Task: estimate the r2SCAN meta-GGA result for brittle cleavage along a (001) sheet of Mn solutes occupying Mo lattice sites in MoSi2 (molybdenum silicide) (space group I4/mmm) (C11b structure, 2.44 Mn per nm² or 1 per 4 primitive cells of the plane, charge-neutral cell, cleaved between atomic planes 1.33 Å apart, Si-terminated on both sides).
Answer: largest magnetic moment on any atom after rigid separation by 0.25 Å 1.35 Bohr magnetons, largest magnetic moment on any atom after rigid separation by 0.45 Å 1.51 Bohr magnetons, largest magnetic moment on any atom after rigid separation by 0.55 Å 1.61 Bohr magnetons, largest magnetic moment on any atom after rigid separation by 0.65 Å 1.70 Bohr magnetons, largest magnetic moment on any atom after rigid separation by 0.9 Å 1.86 Bohr magnetons and largest magnetic moment on any atom after rigid separation by 1.4 Å 2.52 Bohr magnetons

Task: estimate the PBEsol on rescaled r²SCAN geometries result for a free-standing wire, 0.42 nm across and running along [10-10], of Ti (space group P63/mmc) (4 atoms/cell).
Answer: maximum atomic magnetic moment 1.02 Bohr magnetons and net magnetic moment per 4-atom cell (sum of atomic moments) 4.08 Bohr magnetons

Q: What does r2SCAN meta-GGA give for a substrate-free layer, 2.95 nm thick, parallel to the (001) plane of NbAs (niobium arsenide) (space group I41md) (20 atomic layers thick, inequivalent surfaces, Nb termination on top) (remark: magnetic here, unlike the bulk, perhaps spuriously)?
A: The maximum atomic magnetic moment is 1.23 Bohr magnetons, the minimum local magnetic moment (negative if antiparallel to the largest) is -0.05 Bohr magnetons and the net magnetic moment per 20-atom cell (sum of atomic moments) is 1.25 Bohr magnetons.

Task: estimate the r2SCAN meta-GGA result for a free-standing wire, 0.93 nm across and running along [010], of Ru2Si (ruthenium silicide) (space group Pnma) (modeled as a periodic Ru14Si7 cell of 21 atoms) (remark: magnetic here, unlike the bulk, perhaps spuriously; functionals differ widely on its moments; another spin state competes).
Answer: maximum atomic magnetic moment 1.41 Bohr magnetons, minimum local magnetic moment (negative if antiparallel to the largest) -0.34 Bohr magnetons and net magnetic moment per 21-atom cell (sum of atomic moments) 4.12 Bohr magnetons

Q: What does r2SCAN meta-GGA give for a free-standing wire, 0.42 nm across and running along [111], of intermetallic Mo3Al (space group Pm-3n) (modeled as a periodic Al2Mo6 cell of 8 atoms) (remark: partly reconstructed from the ideal cut; magnetic here, unlike the bulk, perhaps spuriously; another spin state competes)?
A: The maximum atomic magnetic moment is 0.57 Bohr magnetons, the minimum local magnetic moment (negative if antiparallel to the largest) is -0.35 Bohr magnetons and the net magnetic moment per 8-atom cell (sum of atomic moments) is 1.38 Bohr magnetons.

Task: estimate the r²SCAN on rescaled PBEsol geometries result for a substrate-free layer, 0.49 nm thick, parallel to the (110) plane of Ni (space group Fm-3m) (4-atomic-layer-thick film).
Answer: maximum atomic magnetic moment 0.89 Bohr magnetons, minimum local magnetic moment (negative if antiparallel to the largest) 0.67 Bohr magnetons and net magnetic moment per 4-atom cell (sum of atomic moments) 3.12 Bohr magnetons

Q: What does RPBE on rescaled r²SCAN geometries give for a free-standing 0.64 nm diameter [100] nanowire of Ni2Si (space group Pnma) (15 atoms per repeat, as Ni10Si5) (remark: partly reconstructed from the ideal cut; functionals differ widely on its moments)?
A: The maximum atomic magnetic moment is 0.23 Bohr magnetons, the minimum local magnetic moment (negative if antiparallel to the largest) is 0.00 Bohr magnetons and the net magnetic moment per 15-atom cell (sum of atomic moments) is 0.47 Bohr magnetons.

Q: What does r2SCAN meta-GGA give for a free-standing wire, 0.99 nm across and running along [10-10], of intermetallic Cu2Al3 (space group P-3m1) (modeled as a periodic Al22Cu16 cell of 38 atoms) (remark: magnetic here, unlike the bulk, perhaps spuriously; another spin state competes)?
A: The maximum atomic magnetic moment is 0.09 Bohr magnetons, the minimum local magnetic moment (negative if antiparallel to the largest) is 0.00 Bohr magnetons and the net magnetic moment per 38-atom cell (sum of atomic moments) is 0.52 Bohr magnetons.

Task: estimate the DFT (PBEsol) result for brittle cleavage along a (100) sheet of As solutes occupying Fe lattice sites in Fe (space group Im-3m) (As areal density 3.22 nm⁻², i.e. 1 per 4 in-plane primitive cells, uncharged cell, interlayer spacing 1.39 Å at the cut).
Answer: largest magnetic moment on any atom after rigid separation by 0.25 Å 2.46 Bohr magnetons, largest magnetic moment on any atom after rigid separation by 0.45 Å 2.56 Bohr magnetons, largest magnetic moment on any atom after rigid separation by 0.59 Å 2.60 Bohr magnetons, largest magnetic moment on any atom after rigid separation by 0.65 Å 2.61 Bohr magnetons, largest magnetic moment on any atom after rigid separation by 0.9 Å 2.65 Bohr magnetons and largest magnetic moment on any atom after rigid separation by 1.4 Å 2.79 Bohr magnetons

Task: estimate the PBEsol on rescaled r²SCAN geometries result for a substrate-free layer, 1.87 nm thick, parallel to the (110) plane of TaN (tantalum nitride) (space group Fm-3m) (12-atomic-layer-thick film).
Answer: maximum atomic magnetic moment 0.21 Bohr magnetons, minimum local magnetic moment (negative if antiparallel to the largest) 0.00 Bohr magnetons and net magnetic moment per 24-atom cell (sum of atomic moments) 0.45 Bohr magnetons

Task: estimate the RPBE on rescaled r²SCAN geometries result for a free-standing wire, 0.63 nm across and running along [110], of intermetallic Os2Al3 (space group I4/mmm) (modeled as a periodic Al6Os4 cell of 10 atoms) (remark: functionals differ widely on its moments).
Answer: maximum atomic magnetic moment 0.00 Bohr magnetons

Task: estimate the PBEsol on rescaled r²SCAN geometries result for a free-standing wire, 0.46 nm across and running along [110], of intermetallic Al2Sc (space group Fd-3m) (modeled as a periodic Al3Sc2 cell of 5 atoms).
Answer: maximum atomic magnetic moment 0.19 Bohr magnetons, minimum local magnetic moment (negative if antiparallel to the largest) 0.00 Bohr magnetons and net magnetic moment per 5-atom cell (sum of atomic moments) 0.40 Bohr magnetons

Task: estimate the PBEsol on rescaled r²SCAN geometries result for a substrate-free layer, 0.49 nm thick, parallel to the (111) plane of intermetallic ScAl (space group Pm-3m) (atomic layers: 5, termination: Al on both faces) (remark: partly reconstructed from the ideal cut; functionals differ widely on its moments).
Answer: maximum atomic magnetic moment 0.00 Bohr magnetons